{"formula": "MgGeO2", "sg": "Cmc2_1", "case": "+1.5% uniaxial strain along [010]", "xc": "r2SCAN+rVV10", "directional harmonic mean hole mass ⟨1/mh*⟩⁻¹ [m0]": 1.047}
{"formula": "cobalt monotelluride", "sg": "P6_3/mmc", "xc": "PBEsol", "mean atomic volume [Å³ per atom]": 16.7}
{"formula": "titanium tantalum carbide (TiTaC2)", "sg": "R-3m", "xc": "MACE-MPA-0 (machine-learned potential)", "mean atomic volume [Å³ per atom]": 10.7}
{"formula": "tripotassium antimonide", "sg": "P6_3/mmc", "xc": "PBE+D3", "calculated lowest direct bandgap [eV]": 0.397, "lab value": "band gap = 1.1 eV (α)"}
{"formula": "ZnTe", "sg": "F-43m", "xc": "PBEsol", "remark": "doubtful", "total (electronic + ionic) dielectric constant": 11.4, "lab value": "static permittivity = 10.4 (zincblende)"}
{"formula": "Hf2SSe2Te", "sg": "P3m1", "xc": "optB86b-vdW", "remark": "doubtful: it includes the strain energy of another functional's geometry", "formation energy [eV atom⁻¹]": -1.31}
{"formula": "Al8C3N4", "sg": "R-3m", "case": "at 5 GPa", "xc": "PBEsol", "volume change [%]": -2.637}
{"formula": "GeHf5N8", "sg": "I-4", "xc": "HSE06@PBE", "calculated lowest direct bandgap [eV]": 3.149}
{"formula": "CGe2Si7", "sg": "R3m", "xc": "PET-OMat-S (machine-learned potential)", "remark": "without LO-TO splitting", "maximum zone-center phonon frequency (no LO-TO splitting) [cm^-1]": 730}
{"formula": "yttrium scandium aluminum nitride (YScAl2N4)", "sg": "R-3m", "xc": "PET-OMAD-S+D3(BJ) (machine-learned potential)", "bulk elastic modulus [GPa]": 217}
{"formula": "LiBiBr4", "sg": "R-3m", "xc": "PBE+D3(BJ)", "mean atomic volume [Å³ per atom]": 27.4}
{"formula": "cadmium mercury telluride (CdHgTe2)", "sg": "R3m", "case": "+3% uniaxial strain along [0001]", "xc": "PBEsol", "average transverse strain [%]": -0.831}